First-principles data

The recoil ejection of F from the surface of fluorinated wurtzite ZnO(0001), with 5.6 bridging F per nm² (F atom 0.01 Å below the topmost atom, with 3 F-Zn bonds to the surface, 5.553 eV recoil along the outward surface normal, 1.08 nm² cell, 0 K, single trajectory) was studied in r2SCAN molecular dynamics (remark: the fragment may still share charge with the slab where its flight was stopped), where its peak retarding force on the recoiling fluorine atom equals 2.36 eV/Å, its vertical rise Δz of F at maximum force equals 0.89 Å, its polar angle of the outgoing velocity as the F comes free equals 2 degrees, its tangential kinetic energy of the fluorine atom as it breaks free of the surface equals 0.00 eV, its slab KE as F clears the surface equals 0.24 eV and its maximum atomic displacement in the slab as the F atom clears the surface equals 0.22 Å.

The recoil ejection of F from the surface of F-covered GaN(0001), θ = 0.75 per top Ga atom (outermost F coordinated to 1 Ga of the surface, one run after a 5.735 eV kick straight out along the normal, lateral cell area 1.05 nm², 0 K) was studied in r2SCAN molecular dynamics, where its peak retarding force on the recoiling fluorine atom equals 3.46 eV/Å, its vertical rise Δz of F at maximum force equals 0.45 Å, its polar angle of the outgoing velocity as the F comes free equals 2 degrees, its tangential kinetic energy of the fluorine atom as it breaks free of the surface equals 0.00 eV, its slab KE as F clears the surface equals 0.11 eV and its maximum atomic displacement in the slab as the F atom clears the surface equals 0.25 Å.